Crystal  Symmetry  Case  Functional  Remark  Result
Cs$_{2}$WS$_{4}$(100) surface  No. 62  CsS-terminated, with CsS$_{2}$ beneath  r2SCAN+rVV10  -  energy of occupied surface states above the valence band maximum 0.12 eV; tensile surface stress τ averaged over in-plane directions 0.2 N/m
Ho(TeO$_{3}$)Cl(001) surface  No. 62  Cl-terminated, with O beneath  r2SCAN  4f levels left out  energy of occupied surface states above the valence band maximum 0.99 eV; lowest empty surface level below the bottom of the conduction band 0.23 eV; tensile surface stress τ averaged over in-plane directions 1.5 N/m
Na2LiBe2F7  P-421m  (100) surface, ending in F over Na  r2SCAN  -  energy of occupied surface states above the valence band maximum 0.94 eV; tensile surface stress τ averaged over in-plane directions 0.4 N/m
AgB$_{3}$O$_{5}$(010) surface  No. 33  BO-terminated, with O beneath  r2SCAN  -  energy of occupied surface states above the valence band maximum 0.27 eV; tensile surface stress τ averaged over in-plane directions 0.1 N/m
BaRuO4  P21/c  (011) surface, ending in O over O and BaRu  r2SCAN  -  energy of occupied surface states above the valence band maximum 0.19 eV; tensile surface stress τ averaged over in-plane directions 0.7 N/m
β-K2SO4-type Cs$_{2}$ZnCl$_{4}$(100) surface  -  Cl-terminated, with Cs beneath  r2SCAN+rVV10  -  energy of occupied surface states above the valence band maximum 0.31 eV; tensile surface stress τ averaged over in-plane directions 0.2 N/m
HfMoO$_{4}$(010) surface  No. 12  O-terminated, with HfMoO$_{2}$ beneath  r2SCAN+U  -  energy of occupied surface states above the valence band maximum 0.22 eV; lowest empty surface level below the bottom of the conduction band 0.13 eV; tensile surface stress τ averaged over in-plane directions 0.8 N/m
La$_{2}$HfO$_{5}$(210) surface  No. 62  terminated by 3 O, with 2 O beneath  r2SCAN  -  energy of occupied surface states above the valence band maximum 0.20 eV; lowest empty surface level below the bottom of the conduction band 0.19 eV; tensile surface stress τ averaged over in-plane directions 1.5 N/m
Rb$_{2}$MoS$_{4}$(101) surface  No. 62  Rb-terminated, with 2 S, S, Mo, Rb, RbS$_{2}$ and S beneath  r2SCAN+rVV10  -  energy of occupied surface states above the valence band maximum 0.17 eV; tensile surface stress τ averaged over in-plane directions 0.0 N/m
InVO4  Cmcm  (110) surface, ending in O over V and 2 O  r2SCAN  -  energy of occupied surface states above the valence band maximum 1.39 eV; lowest empty surface level below the bottom of the conduction band 0.15 eV; tensile surface stress τ averaged over in-plane directions -0.4 N/m
powellite (CaMoO$_{4}$)  -  (101) facet, O-terminated, with O, Mo and O beneath  r2SCAN  -  energy of occupied surface states above the valence band maximum 0.59 eV; tensile surface stress τ averaged over in-plane directions 1.0 N/m
K$_{3}$HSe$_{2}$O$_{8}$(20-1) surface  No. 15  terminated by a half layer of H, with O beneath  r2SCAN  -  energy of occupied surface states above the valence band maximum 0.64 eV; tensile surface stress τ averaged over in-plane directions 0.3 N/m
K2BeF4  Pnma  (010) surface, ending in F over K2BeF2  r2SCAN  -  energy of occupied surface states above the valence band maximum 0.47 eV; lowest empty surface level below the bottom of the conduction band 0.61 eV; tensile surface stress τ averaged over in-plane directions -0.1 N/m
Ba$_{2}$ErCl$_{7}$(001) surface  No. 14  Cl-terminated, with Ba, Cl and Cl beneath  r2SCAN+rVV10  4f levels left out  energy of occupied surface states above the valence band maximum 0.33 eV; tensile surface stress τ averaged over in-plane directions 0.5 N/m
rhabdophane-type NdPO$_{4}$(11-20) surface  -  terminated by a half layer of O, with a half layer of O, a half layer of Nd$_{2}$P$_{2}$, a half layer of O, 2 O, a half layer of O and NdP beneath  r2SCAN  4f levels left out  energy of occupied surface states above the valence band maximum 0.51 eV; tensile surface stress τ averaged over in-plane directions 1.4 N/m
C7H6NNaO3S2  P212121  (011) surface, ending in H over O (out of NaCHO2N), CH, O, S (out of CS), half a plane of C2H4, C (out of CS), C2HO, NaCHON (out of NaCHO2N), C and C2H2S  r2SCAN+rVV10  -  energy of occupied surface states above the valence band maximum 0.41 eV; tensile surface stress τ averaged over in-plane directions 0.1 N/m
CoTa2O6  P42/mnm  (100) surface, ending in 3 O over CoTa2  r2SCAN+U  -  energy of occupied surface states above the valence band maximum 0.34 eV; tensile surface stress τ averaged over in-plane directions -0.1 N/m
CrAsO$_{4}$(110) surface  No. 62  terminated by O (out of 3 O), with 2 O (out of 3 O) and O beneath  r2SCAN+U  -  energy of occupied surface states above the valence band maximum 0.13 eV; lowest empty surface level below the bottom of the conduction band 0.41 eV; tensile surface stress τ averaged over in-plane directions 2.1 N/m
CaLa$_{2}$PtO$_{6}$(001) surface  No. 14  terminated by a half layer of La, with O beneath  r2SCAN  -  energy of occupied surface states above the valence band maximum 0.11 eV; lowest empty surface level below the bottom of the conduction band 0.35 eV; tensile surface stress τ averaged over in-plane directions 0.2 N/m
vendidaite (Al$_{2}$(SO$_{4}$)(OH)$_{3}$Cl·6H$_{2}$O)  -  (010) facet, terminated by 2 H, with 2 O beneath  r2SCAN+rVV10  -  energy of occupied surface states above the valence band maximum 0.43 eV; tensile surface stress τ averaged over in-plane directions 0.4 N/m
NiSc7Br12  R-3  (31-42) surface, ending in Sc over NiSc5Br12  r2SCAN+rVV10  -  energy of occupied surface states above the valence band maximum 0.14 eV; tensile surface stress τ averaged over in-plane directions 0.5 N/m
Bi$_{2}$Fe$_{2}$Ga$_{2}$O$_{9}$(010) surface  No. 55  Bi-terminated, with 2 O and Ga beneath  r2SCAN+U  -  energy of occupied surface states above the valence band maximum 0.25 eV; tensile surface stress τ averaged over in-plane directions 1.1 N/m
6H-ZnSe  P63mc  (10-10) surface, ending in half a plane of ZnSe over ZnSe  r2SCAN  -  energy of occupied surface states above the valence band maximum 0.82 eV; lowest empty surface level below the bottom of the conduction band 0.19 eV; tensile surface stress τ averaged over in-plane directions -0.1 N/m
Ga$_{4}$TiO$_{8}$(001) surface  No. 12  O-terminated, with Ga beneath  r2SCAN  -  energy of occupied surface states above the valence band maximum 1.53 eV; tensile surface stress τ averaged over in-plane directions 2.4 N/m
K$_{2}$S$_{3}$(010) surface  No. 36  S-terminated, with 2 S beneath  r2SCAN+rVV10  -  energy of occupied surface states above the valence band maximum 0.52 eV; tensile surface stress τ averaged over in-plane directions 0.1 N/m
YAP (YAlO$_{3}$)  -  (110) facet, O-terminated, with a half layer of O and Y beneath  r2SCAN  -  energy of occupied surface states above the valence band maximum 0.55 eV; lowest empty surface level below the bottom of the conduction band 1.08 eV; tensile surface stress τ averaged over in-plane directions -0.1 N/m
BaCa$_{6}$O(PO$_{4}$)$_{4}$(01-12) surface  No. 166  terminated by a half layer of BaO, with 2 O beneath  r2SCAN  -  energy of occupied surface states above the valence band maximum 0.83 eV; lowest empty surface level below the bottom of the conduction band 1.08 eV; tensile surface stress τ averaged over in-plane directions -0.3 N/m
Ba5In2Al2IrO13Cl  P63/mmc  (10-10) surface, ending in Ba4Al2O3Cl over 2 O  r2SCAN  -  energy of occupied surface states above the valence band maximum 0.29 eV; tensile surface stress τ averaged over in-plane directions 0.4 N/m
Mn$_{2}$GaCr$_{3}$Se$_{8}$(11-20) surface  No. 166  terminated by a half layer of Se, with a half layer of Cr, a half layer of Se and Mn$_{2}$GaCrSe$_{4}$ beneath  r2SCAN  -  energy of occupied surface states above the valence band maximum 0.23 eV; tensile surface stress τ averaged over in-plane directions 0.3 N/m
Co$_{2}$(SeO$_{3}$)F$_{2}$(001) surface  No. 62  Se-terminated, with 2 O (out of O$_{2}$F$_{2}$), 2 F (out of O$_{2}$F$_{2}$), O and 4 Co beneath  r2SCAN+U  -  energy of occupied surface states above the valence band maximum 0.12 eV; tensile surface stress τ averaged over in-plane directions 0.6 N/m
Cs$_{3}$SbS$_{3}$(100) surface  No. 198  S-terminated, with 2 Cs beneath  r2SCAN+rVV10  -  energy of occupied surface states above the valence band maximum 0.18 eV; tensile surface stress τ averaged over in-plane directions 0.3 N/m
KSm(SO$_{4}$)$_{2}$·H$_{2}$O(100) surface  No. 14  terminated by O (out of OH), with O (out of SO), S (out of SO), O, H (out of OH) and O beneath  r2SCAN  4f levels left out  energy of occupied surface states above the valence band maximum 0.78 eV; lowest empty surface level below the bottom of the conduction band 0.21 eV; tensile surface stress τ averaged over in-plane directions 0.0 N/m